clean Ir(111), band of the C-H stretch of CH3 bonded to N (the lower in wavenumber of 2 such; 2 modes per cell) at the reacting site after the step SiMe3* → SiMe2* + Me* (earlier: SiMe3(NMe2) dissociates at its bond to NMe2), lateral cell size 1.0 nm²
functional: r2SCAN+rVV10
remark: such values missed their lab check in r2SCAN+rVV10; the product may have lower forms
lowest harmonic normal-mode frequency within the band: 2837 1/cm
position of the band's highest-lying mode in the harmonic approximation: 2851 1/cm

aminated monoclinic HfO2(001) with 3.8 bridging NH2 and 3.8 bridging OH per nm², band of the bend of OH bonded to two Hf (the 3rd highest in wavenumber of 3 such; 2 modes per cell) at the reacting site after the step N-H* + HfCl4 → N-HfCl3* + HCl, lateral cell size 1.1 nm²
functional: r2SCAN+rVV10
remark: such values missed their lab check in r2SCAN+rVV10; the product may have lower forms
lowest harmonic normal-mode frequency within the band: 869 1/cm
position of the band's highest-lying mode in the harmonic approximation: 879 1/cm

alpha-cristobalite SiO2 (101) surface carrying 4.9 × 10¹⁴ single silanols/cm², band of the Si-O stretch of OH bonded to Si (mixed with the bend of OH bonded to Si; motion of the slab's own bonds; the lower in wavenumber of 2 such; 2 modes per cell) at the reacting site after the step O-H* + HfCp2Me2 → O-Hf(C5H5)2Me* + CH4, lateral cell size 1.6 nm²
functional: r2SCAN+rVV10
remark: such values missed their lab check in r2SCAN+rVV10; the product may have lower forms
lowest harmonic normal-mode frequency within the band: 888 1/cm
position of the band's highest-lying mode in the harmonic approximation: 907 1/cm
harmonic vibrational frequency for an electric field normal to the surface: 890 1/cm
band position (harmonic, electric vector parallel to the surface): 899 1/cm

otherwise H-covered Si(001)-2×1, band of the rock of SiH3 bonded to Si (2 modes per cell) at the reacting site after the step Si2H6(g) → SiH3* + SiH3* (at the two atoms of one dimer (bare Si and bare C)), 2.4 nm² cell
functional: r2SCAN+rVV10
remark: the product may have lower forms
lowest harmonic normal-mode frequency within the band: 506 1/cm
position of the band's highest-lying mode in the harmonic approximation: 515 1/cm

β-Si3N4(10-10) covered with NH2 (4.5 nm⁻²) and NH (4.5 nm⁻²), band of the Si-N stretch of NH2 bonded to Si (2 modes per cell) at the reacting site before the step N-H* + SiMe3(NMe2) → N-SiMe3* + HNMe2, lateral cell size 1.3 nm²
functional: r2SCAN+rVV10
remark: such values missed their lab check in r2SCAN+rVV10
lowest harmonic normal-mode frequency within the band: 810 1/cm
position of the band's highest-lying mode in the harmonic approximation: 843 1/cm
harmonic vibrational frequency for an electric field normal to the surface: 842 1/cm
band position (harmonic, electric vector parallel to the surface): 832 1/cm

clean Mo(110), band of the antisymmetric W-F stretch of F bonded to Mo and W (2 modes per cell) at the reacting site after the step WF6 → WF5* + F*, lateral cell size 1.1 nm²
functional: r2SCAN+rVV10
remark: such values missed their lab check in r2SCAN+rVV10; the product may have lower forms
lowest harmonic normal-mode frequency within the band: 502 1/cm
position of the band's highest-lying mode in the harmonic approximation: 523 1/cm

Ru(0001), with a quarter layer of O in hcp hollows (2×2), band of the antisymmetric C-H stretch of CH3 bonded to N (mixed with the C-H stretch of CH3 bonded to N; the 3rd highest in wavenumber of 3 such; 2 modes per cell) at the reacting site after the step Hf(NMe2)4 → Hf(NMe2)3* + NMe2*, 1.0 nm² cell
functional: r2SCAN+rVV10
remark: such values missed their lab check in r2SCAN+rVV10; the product may have lower forms
lowest harmonic normal-mode frequency within the band: 2946 1/cm
position of the band's highest-lying mode in the harmonic approximation: 2956 1/cm

otherwise Cl-covered Ge(001)-2×1, band of the antisymmetric deformation of SiH3 bonded to Ge (2 modes per cell) at the reacting site after the step SiH4(g) → SiH3* + H* (at the two atoms of one dimer (bare Ge and bare Ge)), 2.6 nm² cell
functional: r2SCAN+rVV10
remark: the product may have lower forms
lowest harmonic normal-mode frequency within the band: 928 1/cm
position of the band's highest-lying mode in the harmonic approximation: 934 1/cm

clean Rh(111), band of the umbrella of CH3 bonded to In (2 modes per cell) at the reacting site after the step InMe3 → InMe2* + Me*, lateral cell size 1.0 nm²
functional: r2SCAN+rVV10
remark: such values missed their lab check in r2SCAN+rVV10; the product may have lower forms
lowest harmonic normal-mode frequency within the band: 1114 1/cm
position of the band's highest-lying mode in the harmonic approximation: 1122 1/cm

clean W(110), band of the skeletal bend at C bonded to O, Ru and two W (mixed with the symmetric Ru-C stretch of CH2 bonded to C and Ru; 2 modes per cell) at the reacting site after the step Ru(dmbd)(CO)3 → Ru(dmbd)(CO)2* + CO* (dmbd = 2,3-dimethylbutadiene), lateral cell size 1.1 nm²
functional: r2SCAN+rVV10
remark: such values missed their lab check in r2SCAN+rVV10; the product may have lower forms
lowest harmonic normal-mode frequency within the band: 374 1/cm
position of the band's highest-lying mode in the harmonic approximation: 383 1/cm

OH-terminated α-Al2O3(0001) with 15.3 bridging OH nm⁻², band of the rock of CH3 bonded to Si (mixed with the bend of OH bonded to two Al; the highest in wavenumber of 3 such; 2 modes per cell) at the reacting site before the step O-SiMe3* + Al2Me6 → O-Al2Me5* + SiMe4 (earlier: SiMe3(NMe2) binds at O-H and loses NMe2 as HNMe2), lateral cell size 1.4 nm²
functional: r2SCAN+rVV10
remark: such values missed their lab check in r2SCAN+rVV10
lowest harmonic normal-mode frequency within the band: 840 1/cm
position of the band's highest-lying mode in the harmonic approximation: 852 1/cm

amorphous InGaZnO4 with a surface OH density of 6.9 nm⁻², band of the antisymmetric C-H stretch of CH3 bonded to Sn (4 modes per cell) at the reacting site after the step O-SnMe3* + H2O → O-SnMe2(OH)* + CH4 (earlier: SnMe4 binds at O-H and loses Me as CH4), lateral cell size 1.2 nm²
functional: r2SCAN+rVV10
remark: such values missed their lab check in r2SCAN+rVV10; one small patch, and a learned potential made the glass; the product may have lower forms
lowest harmonic normal-mode frequency within the band: 3131 1/cm
position of the band's highest-lying mode in the harmonic approximation: 3148 1/cm

NH2/H-terminated GaN(10-10) (one NH2 on each surface Ga, one H on each surface N), band of the Ga-N stretch of NH2 bonded to Ga (4 modes per cell) at the reacting site before the step N-H* + HfCl4 → N-HfCl3* + HCl, lateral cell size 1.0 nm²
functional: r2SCAN+rVV10
lowest harmonic normal-mode frequency within the band: 587 1/cm
position of the band's highest-lying mode in the harmonic approximation: 605 1/cm

clean Co(0001), band of the bend of CH bonded to two C and Co (the 3rd highest in wavenumber of 3 such; 2 modes per cell) at the reacting site after the step aniline → NHPh* + H* (aniline dissociates at a bond to H), lateral cell size 0.8 nm²
functional: r2SCAN+rVV10
remark: such values missed their lab check in r2SCAN+rVV10; the product may have lower forms
lowest harmonic normal-mode frequency within the band: 739 1/cm
position of the band's highest-lying mode in the harmonic approximation: 758 1/cm

AlN(10-10), with one NH2 on each top Al and one H on each top N, band of the Al-N stretch of NH2 bonded to Al (mixed with the motion of the slab's own bonds; the lower in wavenumber of 2 such; 5 modes per cell) at the reacting site before the step N-H* + MoO2Cl2 → N-MoO2Cl* + HCl, 0.9 nm² cell
functional: r2SCAN+rVV10
lowest harmonic normal-mode frequency within the band: 708 1/cm
position of the band's highest-lying mode in the harmonic approximation: 722 1/cm

H-passivated diamond(111) with a single H on each top-layer C, band of the C-H stretch of CH bonded to three C (16 modes per cell), lateral cell size 0.9 nm²
functional: r2SCAN+rVV10
lowest harmonic normal-mode frequency within the band: 2915 1/cm
position of the band's highest-lying mode in the harmonic approximation: 2949 1/cm

clean Cu(110), band of the symmetric C-H stretch of CH3 bonded to N (2 modes per cell) at the reacting site after the step SiMe3(NMe2) → SiMe3* + NMe2*, lateral cell size 1.1 nm²
functional: r2SCAN+rVV10
remark: such values missed their lab check in r2SCAN+rVV10; the product may have lower forms
lowest harmonic normal-mode frequency within the band: 2929 1/cm
position of the band's highest-lying mode in the harmonic approximation: 2935 1/cm

hydroxylated wurtzite ZnO(0001), with 5.6 bridging OH per nm², band of the antisymmetric Si-C stretch of CH3 bonded to Si (mixed with the rock of CH3 bonded to Si; 2 modes per cell) at the reacting site after the step O-H* + SiMe3(NMe2) → O-SiMe3* + HNMe2, 1.1 nm² cell
functional: r2SCAN+rVV10
remark: such values missed their lab check in r2SCAN+rVV10; the slab has an unscreened polarization field; the product may have lower forms
lowest harmonic normal-mode frequency within the band: 661 1/cm
position of the band's highest-lying mode in the harmonic approximation: 675 1/cm

hydroxylated m-ZrO2(001) (7.5 μ-OH per nm²), band of the bend of OH bonded to two Zr (the highest in wavenumber of 3 such; 3 modes per cell) at the reacting site before the step O-H* + MoO2Cl2 → O-MoO2Cl* + HCl, lateral cell size 1.1 nm²
functional: r2SCAN+rVV10
remark: such values missed their lab check in r2SCAN+rVV10
lowest harmonic normal-mode frequency within the band: 1032 1/cm
position of the band's highest-lying mode in the harmonic approximation: 1036 1/cm